Simulation summary

[r²SCAN+rVV10] ZnB₄Sb₃ (P2, #3): volumetric mass density = 5.65 g/cc, energy above the lowest-energy combination of other phases = 39 meV atom⁻¹, cohesive energy of the solid = 4.39 eV atom⁻¹, density of states at the Fermi energy = 0.10 per eV per atom
[r²SCAN] Ca-Mo-Cu compound Ca₂MoCu (Pmma, #51): ΔEf = 0.0 eV atom⁻¹
[r²SCAN+U] HgNi₃O₄ (mercury nickel oxide) (Pmmm, #47): modulus of elasticity in shear = 61 GPa, Young's modulus = 165 GPa
[r²SCAN+rVV10] AgAu₅Se₃ (silver gold selenide) (Imma, #74): magnetic moment per atom = 0.0 Bohr magnetons per atom
[r²SCAN] SrO (strontium oxide) (P6₃/mmc, #194): high-frequency dielectric constant ε∞ (r2SCAN) = 3.16; vs experiment: SrO (Fm-3m): electronic permittivity 3.31 (square of refractive index)
[r²SCAN+rVV10] Ni2O(SO4)2·9H2O (P1): max. atomic moment = 1.70 μB, spontaneous magnetization = 0.14 T
[PBEsol] ZrReN₂ (zirconium rhenium nitride) (Pnma, #62), (101) facet (remark: perhaps lowered by a distortion): surface energy γ = 1.8 J m⁻²
[r²SCAN+U] Gd₂Cr₂O₇ (gadolinium chromium oxide) (I4₁/a, #88): magnetic moment per atom = 1.6 Bohr magnetons per atom